DFT results

Q: What does ωB97M-V//ωB97X-D3(BJ) give for the gas-phase ligand exchange MoO2Br2 + Si2H6 → MoH(O)2Br + SiH3SiH2Br?
A: The transmission coefficient κ (Eckart tunneling, highest TS, 100 °C) is 1, the transmission coefficient κ (Eckart tunneling, highest TS, 200 °C) is 1, the transmission coefficient κ (Eckart tunneling, highest TS, 300 °C) is 1 and the transmission coefficient κ (Eckart tunneling, highest TS, 400 °C) is 1.

Task: estimate the ωB97M-V//ωB97X-D3(BJ) result for the gas-phase oxidative addition of SiH$_{4}$ to Ru(CH$_{2}$CHCHCH$_{2}$)(CO)$_{2}$ to form RuH(CH$_{2}$CHCHCH$_{2}$)(SiH$_{3}$)(CO)$_{2}$.
Answer: transmission coefficient κ (Eckart tunneling, highest TS, 100 °C) 1, transmission coefficient κ (Eckart tunneling, highest TS, 200 °C) 1, transmission coefficient κ (Eckart tunneling, highest TS, 300 °C) 1 and transmission coefficient κ (Eckart tunneling, highest TS, 400 °C) 1

Q: What does ωB97M-V//ωB97X-D3(BJ) give for the gas-phase ligand exchange Ru(C2H5)Cp(CO)2 + SiH3N(CH3)2 → Ru(N(CH3)2)Cp(CO)2 + SiH3CH2CH3?
A: The transmission coefficient κ (Eckart tunneling, highest TS, 100 °C) is 1.1, the transmission coefficient κ (Eckart tunneling, highest TS, 200 °C) is 1, the transmission coefficient κ (Eckart tunneling, highest TS, 300 °C) is 1 and the transmission coefficient κ (Eckart tunneling, highest TS, 400 °C) is 1.

Task: estimate the ωB97M-V//ωB97X-D3(BJ) result for the abstraction BBr$_{3}$(g) + SiH$_{3}$(g) → BBr$_{2}$(g) + SiH$_{3}$Br(g).
Answer: transmission coefficient κ (Eckart tunneling, highest TS, 100 °C) 1, transmission coefficient κ (Eckart tunneling, highest TS, 200 °C) 1, transmission coefficient κ (Eckart tunneling, highest TS, 300 °C) 1 and transmission coefficient κ (Eckart tunneling, highest TS, 400 °C) 1

Task: estimate the ωB97M-V//ωB97X-D3(BJ) result for the gas-phase ligand exchange Ru(Me-amd)2(CO)2 + SiH2Cl2 → Ru(Me-amd)Cl(CO)2 + SiH2ClN(C(CH3)(NCH3))(CH3) (Me-amd: N,N'-dimethylacetamidinate).
Answer: transmission coefficient κ (Eckart tunneling, highest TS, 100 °C) 1, transmission coefficient κ (Eckart tunneling, highest TS, 200 °C) 1, transmission coefficient κ (Eckart tunneling, highest TS, 300 °C) 1 and transmission coefficient κ (Eckart tunneling, highest TS, 400 °C) 1

Q: What does ωB97M-V//ωB97X-D3(BJ) give for the gas-phase ligand exchange Ti(N(CH3)2)4 + Al(CH3)3 → Ti(N(CH3)2)3(CH3) + Al(N(CH3)2)(CH3)2?
A: The transmission coefficient κ (Eckart tunneling, highest TS, 100 °C) is 1, the transmission coefficient κ (Eckart tunneling, highest TS, 200 °C) is 1, the transmission coefficient κ (Eckart tunneling, highest TS, 300 °C) is 1 and the transmission coefficient κ (Eckart tunneling, highest TS, 400 °C) is 1.

Q: What does ωB97M-V//ωB97X-D3(BJ) give for the gas-phase reaction Si(CH3)2(N(CH3)2)2 + SiH(OSiH3)3 → SiH(CH3)2(N(CH3)2) + Si(OSiH3)3(N(CH3)2) (second reactant: a molecular model of a hydride; surface modeled: silica)?
A: The transmission coefficient κ (Eckart tunneling, highest TS, 100 °C) is 1, the transmission coefficient κ (Eckart tunneling, highest TS, 200 °C) is 1, the transmission coefficient κ (Eckart tunneling, highest TS, 300 °C) is 1 and the transmission coefficient κ (Eckart tunneling, highest TS, 400 °C) is 1.

Q: What does ωB97M-V//ωB97X-D3(BJ) give for the gas-phase ligand exchange SiF4 + SiH3N(CH3)2 → SiF3N(CH3)2 + SiH3F?
A: The transmission coefficient κ (Eckart tunneling, highest TS, 100 °C) is 1, the transmission coefficient κ (Eckart tunneling, highest TS, 200 °C) is 1, the transmission coefficient κ (Eckart tunneling, highest TS, 300 °C) is 1 and the transmission coefficient κ (Eckart tunneling, highest TS, 400 °C) is 1.

Q: What does ωB97M-V//ωB97X-D3(BJ) give for the gas-phase protolysis Rh(C2H4)2Cp + HCOOH → Rh(C2H4)2(HCOO) + CpH?
A: The transmission coefficient κ (Eckart tunneling, highest TS, 100 °C) is 5, the transmission coefficient κ (Eckart tunneling, highest TS, 200 °C) is 2.6, the transmission coefficient κ (Eckart tunneling, highest TS, 300 °C) is 1.9 and the transmission coefficient κ (Eckart tunneling, highest TS, 400 °C) is 1.6.

Q: What does ωB97M-V//ωB97X-D3(BJ) give for the gas-phase protolysis SiH(CH3)3 + HCl → SiHCl(CH3)2 + CH4?
A: The transmission coefficient κ (Eckart tunneling, highest TS, 100 °C) is 1.1, the transmission coefficient κ (Eckart tunneling, highest TS, 200 °C) is 1.1, the transmission coefficient κ (Eckart tunneling, highest TS, 300 °C) is 1.1 and the transmission coefficient κ (Eckart tunneling, highest TS, 400 °C) is 1.

Task: estimate the ωB97M-V//ωB97X-D3(BJ) result for the gas-phase protolysis CoCp(CO)2 + N2H4 → Co(NH2NH)(CO)2 + CpH.
Answer: transmission coefficient κ (Eckart tunneling, highest TS, 100 °C) 4, transmission coefficient κ (Eckart tunneling, highest TS, 200 °C) 2.3, transmission coefficient κ (Eckart tunneling, highest TS, 300 °C) 1.7 and transmission coefficient κ (Eckart tunneling, highest TS, 400 °C) 1.5

Q: What does ωB97M-V//ωB97X-D3(BJ) give for the gas-phase addition reaction of WO$_{2}$Cl$_{2}$ with HCl giving WO(OH)Cl$_{3}$?
A: The transmission coefficient κ (Eckart tunneling, highest TS, 100 °C) is 2.7, the transmission coefficient κ (Eckart tunneling, highest TS, 200 °C) is 1.8, the transmission coefficient κ (Eckart tunneling, highest TS, 300 °C) is 1.5 and the transmission coefficient κ (Eckart tunneling, highest TS, 400 °C) is 1.3.

Q: What does ωB97M-V//ωB97X-D3(BJ) give for vapor-phase SiCl$_{2}$ insertion into a bond of SiH$_{2}$Cl$_{2}$ producing SiHCl$_{2}$SiHCl$_{2}$?
A: The transmission coefficient κ (Eckart tunneling, highest TS, 100 °C) is 1.2, the transmission coefficient κ (Eckart tunneling, highest TS, 200 °C) is 1.1, the transmission coefficient κ (Eckart tunneling, highest TS, 300 °C) is 1.1 and the transmission coefficient κ (Eckart tunneling, highest TS, 400 °C) is 1.

Q: What does ωB97M-V//ωB97X-D3(BJ) give for the gas-phase oxidative addition of CH$_{4}$ to Ni(CO)$_{3}$ to form NiH(CH$_{3}$)(CO)$_{3}$?
A: The transmission coefficient κ (Eckart tunneling, highest TS, 100 °C) is 1.2, the transmission coefficient κ (Eckart tunneling, highest TS, 200 °C) is 1.1, the transmission coefficient κ (Eckart tunneling, highest TS, 300 °C) is 1.1 and the transmission coefficient κ (Eckart tunneling, highest TS, 400 °C) is 1.1.

Task: estimate the ωB97M-V//ωB97X-D3(BJ) result for ZrF$_{4}$ + CH$_{3}$OH → Zr(CH$_{3}$O)F$_{3}$ + HF (gas-phase protonolysis).
Answer: transmission coefficient κ (Eckart tunneling, highest TS, 100 °C) 1, transmission coefficient κ (Eckart tunneling, highest TS, 200 °C) 1, transmission coefficient κ (Eckart tunneling, highest TS, 300 °C) 1 and transmission coefficient κ (Eckart tunneling, highest TS, 400 °C) 1

Task: estimate the ωB97M-V//ωB97X-D3(BJ) result for the gas-phase ligand-exchange reaction Co(CH$_{2}$CHCH$_{2}$)(CO)$_{3}$ + Zn(C$_{2}$H$_{5}$)$_{2}$ → Co(C$_{2}$H$_{5}$)(CO)$_{3}$ + Zn(CH$_{2}$CHCH$_{2}$)(C$_{2}$H$_{5}$).
Answer: transmission coefficient κ (Eckart tunneling, highest TS, 100 °C) 1, transmission coefficient κ (Eckart tunneling, highest TS, 200 °C) 1, transmission coefficient κ (Eckart tunneling, highest TS, 300 °C) 1 and transmission coefficient κ (Eckart tunneling, highest TS, 400 °C) 1